Simulation summary

Task: estimate the DFT-r2SCAN result for diffusive transport of sulfur in the bulk of rhodium (remark: this method missed its lab check).
Answer: activation energy including any defect formation 2.17 eV